Simulation summary

Within optB88-vdW, Al₃LuC₃ in P6₃/mmc is found to have a calculated occupied-unoccupied gap of 0.098 eV. Within HISS, the neutral V_{Pd} defect (8-fold site) in Pd₃ScCa₂As₄ in P4̄m2 (simulation box of 40 atoms) is found to have a DOS near E_F (about ±0.4 eV) of 0.319 states/eV per atom. Within r²SCAN, the neutral Al_{Ni} defect in Al₅Ni in I4/mcm (simulation box of 48 atoms) is found to have a DOS near E_F (about ±0.4 eV) of 0.281 states/eV per atom. Within PET-MAD-S 1.6 (machine-learned potential), the Zn₂Ba (110) surface in Imma (film 4.2 angstroms in thickness) is found to have a surface energy σ of 0.55 J/m². GaInNAs in R3m was studied in GGA-PBEsol (remark: without LO-TO splitting), where its highest-frequency Γ mode without LO–TO splitting equals 548 1/cm. In₅CoSc in P4/mmm was studied in r²SCAN, where its lattice parameter a equals 4.482 Å and its c-axis length equals 7.296 Å. A sheet of titanium(II) chloride in R3m (1L nanosheet) was studied in HSE06+D3(BJ), where its calculated electronic band gap equals 1.44 eV. Within r²SCAN, the neutral V_{Ga} defect (site 5 of 8) in ordered GaP₀.₇₅As₀.₂₅ in R3m (simulation box of 48 atoms) is found to have a maximum atom-resolved spin moment of 0.372 μB.